Calculated properties

Formula, Symmetry, System, Theory, Remark, Result
alpha-AgF2, Pbca, "sheet, 2 layers", PBEsol+D3(BJ), -, work function Φ 6.8 eV
Pb3S2Se, I4/mmm, -, r2SCAN+rVV10, -, volume 27 A^3/atom
Ag2HfSc, P4/mmm, -, LAK, -, density of electronic states g(E) within roughly 0.4 eV on either side of the Fermi level 0.955 states/eV per atom
ScSb3SeTe5, Cm, "ultrathin sheet, 2L", DFT (LDA), doubtful, ionization energy 4.5 eV
ordered LiTa0.5Nb0.5O3(11-20) surface, R-3, 7.7 Å thick film, HSE06@PBE, -, ionization energy 8.1 eV
VHfS4, Pc, -, DFT-PBEsol, -, formation enthalpy -1.1 eV per atom
LaB6, Pm-3m, -, RPBE, doubtful, density of electronic states g(E) within roughly 0.4 eV on either side of the Fermi level 0.134 states/eV per atom
InY4N5(010) surface, Immm, 9.7 Å thick film, PET-OMat-S (machine-learned potential), -, surface formation energy 0.9 J/m2
BaTiO3, Amm2, "Cs substituting for Ba, under +1% of biaxial strain in the (001) plane, 1 in 6", DFT (LDA), -, substitutional energy 5.5 eV
ordered Sc0.25In0.5Al0.25N(010) surface, Cm, 5.1 Å thick film, DFT-PBEsol, -, surface formation energy 1.6 J/m2
ordered Zr0.25Ti0.75B2, P6/mmm, -, revTPSS, doubtful: it includes the strain energy of another functional's geometry, formation enthalpy -1.1 eV per atom
Sn2ZrSSe5, P3m1, -, DFT-HSE06, -, theoretical largest gap near E_F 1.087 eV; theoretical gap between the highest occupied and lowest unoccupied levels 1.087 eV